Computed values

- the gas-phase dissociative ionization e⁻ + IrO3 → IrO2⁺ + O + 2 e⁻: CCSD(T)//ωB97X-D3(BJ) (remark: not checked against measurements; spin-contaminated) thermochemical onset at 0 K 14.51 eV
- gas-phase EI fragmentation pathway Fe(CO)3(PH3) + e⁻ → [Fe(CO)3]⁺ + PH3 + 2e⁻: B2GP-PLYP-D3(BJ)//ωB97X-D3(BJ) (remark: not checked against measurements; a ground state's spin is unsure; spin-contaminated) thermochemical onset at 0 K 8.40 eV
- SiH(NH2)⁺ + H + 2e⁻ channel in electron ionization of gaseous SiH2(NH2): PBE0-D3(BJ)//ωB97X-D3(BJ) (remark: not checked against measurements) thermochemical onset at 0 K 10.58 eV
- TeF4⁺ + F + 2e⁻ channel in electron ionization of gaseous TeF5: r2SCAN-D4//ωB97X-D3(BJ) (remark: not checked against measurements) thermochemical onset at 0 K 13.91 eV
- gas-phase electron-impact dissociative ionization e + SiH2=NH → H⁺ + SiHNH + 2e, parent molecule: silanimine: PBE0-D3(BJ)//ωB97X-D3(BJ) (remark: not checked against measurements) thermochemical onset at 0 K 16.87 eV
- gas-phase dissociative ionization e⁻ + SiMe2(CF3) → SiMe(CF3) + CH3⁺ + 2 e⁻: r2SCAN-D4//ωB97X-D3(BJ) (remark: not checked against measurements) thermochemical onset at 0 K 12.99 eV
- the gas-phase dissociative ionization e⁻ + LaCl2Br → LaCl2⁺ + Br + 2 e⁻: B2GP-PLYP-D3(BJ)//ωB97X-D3(BJ) (remark: not checked against measurements) thermochemical onset at 0 K 10.61 eV
- gas-phase dissociative electron attachment e⁻ + ReMe → Re + CH3⁻: B2GP-PLYP-D3(BJ)//ωB97X-D3(BJ) (remark: not checked against measurements) thermochemical onset at 0 K 2.11 eV
- gas-phase dissociative ionization e⁻ + BMe(OMe)2 → BMe(OMe)⁺ + OCH3 + 2 e⁻: ωB97M-V//ωB97X-D3(BJ) (remark: not checked against measurements) thermochemical onset at 0 K 11.33 eV
- WOBr2⁺ + Br + 2e⁻ channel in electron ionization of gaseous WOBr3: ωB97M-V//ωB97X-D3(BJ) (remark: not checked against measurements) thermochemical onset at 0 K 11.67 eV
- the gas-phase dissociative ionization e⁻ + ZnMe2(NMe3) → ZnMe(NMe3) + CH3⁺ + 2 e⁻: r2SCAN-D4//ωB97X-D3(BJ) (remark: not checked against measurements) thermochemical onset at 0 K 13.08 eV
- gas-phase dissociative ionization e⁻ + GaH(OEt) → Ga(OEt) + H⁺ + 2 e⁻: B2GP-PLYP-D3(BJ)//ωB97X-D3(BJ) (remark: not checked against measurements) thermochemical onset at 0 K 14.57 eV
- gas-phase dissociative ionization e⁻ + PH(NHMe)2 → PH(NHMe)⁺ + NHMe + 2 e⁻: CCSD(T)//ωB97X-D3(BJ) (remark: not checked against measurements) thermochemical onset at 0 K 10.07 eV
- gas-phase dissociative electron attachment e⁻ + SeMeCl → SeMe⁻ + Cl: B2GP-PLYP-D3(BJ)//ωB97X-D3(BJ) (remark: not checked against measurements) thermochemical onset at 0 K 0.89 eV
- dissociative electron attachment to gas-phase In(OAc)2 forming OAc⁻ and In(OAc): r2SCAN-D4//ωB97X-D3(BJ) (remark: not checked against measurements) thermochemical onset at 0 K -0.83 eV
- the gas-phase dissociative electron attachment e⁻ + WF5(SH) → WF4(SH) + F⁻: PBE0-D3(BJ)//ωB97X-D3(BJ) (remark: not checked against measurements) thermochemical onset at 0 K 0.88 eV
- gas-phase dissociative electron attachment e⁻ + Se(OEt)2 → Se(OEt)⁻ + OEt: r2SCAN-D4//ωB97X-D3(BJ) (remark: not checked against measurements; a structure keeps a stray imaginary mode) thermochemical onset at 0 K 0.46 eV
- gas-phase dissociative electron attachment e⁻ + TeH(NEtMe) → Te(NEtMe)⁻ + H: ωB97M-V//ωB97X-D3(BJ) (remark: not checked against measurements) thermochemical onset at 0 K 0.87 eV
- gas-phase dissociative electron attachment e⁻ + P(OEt)2 → P(OEt)⁻ + OEt: PBE0-D3(BJ)//ωB97X-D3(BJ) (remark: not checked against measurements; a structure keeps a stray imaginary mode) thermochemical onset at 0 K 2.78 eV
- electron-induced heterolytic cleavage MoSCl2 → MoSCl⁺ + Cl⁻ in the gas phase: CCSD(T)//ωB97X-D3(BJ) (remark: not checked against measurements; some of this molecule's thresholds have a large triples correction; spin-contaminated) thermochemical onset at 0 K 8.84 eV
- gas-phase dissociative electron attachment e⁻ + Hf(NH2)(NMe2)2 → Hf(NMe2)2 + NH2⁻: r2SCAN-D4//ωB97X-D3(BJ) (remark: not checked against measurements) thermochemical onset at 0 K 3.99 eV
- dissociative ionization of gaseous GeBr3 into GeBr2 + Br⁺ + 2 e⁻ by electron impact: r2SCAN-D4//ωB97X-D3(BJ) (remark: not checked against measurements) thermochemical onset at 0 K 13.52 eV
- dissociative electron capture by gaseous SbClBr to give SbCl⁻ and atomic bromine: CCSD(T)//ωB97X-D3(BJ) (remark: not checked against measurements) thermochemical onset at 0 K 1.09 eV
- the gas-phase dissociative electron attachment e⁻ + W(CO)4(PF3) → W(CO)4⁻ + PF3: r2SCAN-D4//ωB97X-D3(BJ) (remark: not checked against measurements) thermochemical onset at 0 K -0.33 eV
- gas-phase dissociative ionization e⁻ + HfMe(NMe2)2 → Hf(NMe2)2 + CH3⁺ + 2 e⁻: B2GP-PLYP-D3(BJ)//ωB97X-D3(BJ) (remark: not checked against measurements) thermochemical onset at 0 K 12.69 eV
- electron-induced heterolytic cleavage CF3OCF3 → CF3OCF2⁺ + F⁻ in the gas phase, parent molecule: bis(trifluoromethyl) ether: PBE0-D3(BJ)//ωB97X-D3(BJ) (remark: not checked against measurements) thermochemical onset at 0 K 10.15 eV
- dissociative ionization of gaseous AsFBr into AsBr + F⁺ + 2 e⁻ by electron impact: B2GP-PLYP-D3(BJ)//ωB97X-D3(BJ) (remark: not checked against measurements) thermochemical onset at 0 K 21.64 eV
- the gas-phase dissociative ionization e⁻ + AlH3(OH2) → AlH3 + H2O⁺ + 2 e⁻: CCSD(T)//ωB97X-D3(BJ) (remark: not checked against measurements) thermochemical onset at 0 K 13.29 eV
- reaction GeCl3I(g) + e⁻ → GeCl2I(g) + Cl⁻(g): r2SCAN-D4//ωB97X-D3(BJ) (remark: not checked against measurements) thermochemical onset at 0 K 0.00 eV
- dissociative electron attachment to gas-phase SO(OH)2 producing SO(OH)⁻ and OH, parent molecule: sulfurous acid: ωB97M-V//ωB97X-D3(BJ) (remark: not checked against measurements) thermochemical onset at 0 K 2.13 eV
- gas-phase dissociative electron attachment e⁻ + c-C5F8 → C5F7 (SMILES F[C]1C(F)=C(F)C(F)(F)C1(F)F) + F⁻, parent molecule: octafluorocyclopentene: PBE0-D3(BJ)//ωB97X-D3(BJ) (remark: not checked against measurements) thermochemical onset at 0 K 1.10 eV
- electron-induced heterolytic cleavage SnH(OH)2 → Sn(OH)2⁺ + H⁻ in the gas phase: PBE0-D3(BJ)//ωB97X-D3(BJ) (remark: not checked against measurements) thermochemical onset at 0 K 9.67 eV